{"compound": "Lu3BiO6", "space_group": "R-3", "method": "DFT-r2SCAN", "density [g/cm³]": 9.34, "energy above competing phases [meV/atom]": 108, "cohesive energy [eV/atom]": 6.34}
{"compound": "(10-14) rhombohedral Nb7Zn6 surface", "space_group": "R-3m", "method": "DFT-r2SCAN", "work function [eV]": 4.10}
{"compound": "CaLaMgTaO6", "space_group": "Pc", "system": "(010) surface", "method": "DFT-r2SCAN", "ionization energy [eV]": 6.38}
{"compound": "orthorhombic HgSe4Zn3", "space_group": "Pmn21", "system": "Se-site P", "method": "r²SCAN+rVV10, against HSE06's band edges", "defect's donor level, below the conduction-band bottom [eV]": 1.43, "defect's acceptor level, above the valence-band top [eV]": 0.26, "defect's deepest level, from the nearer band edge [eV]": 0.26}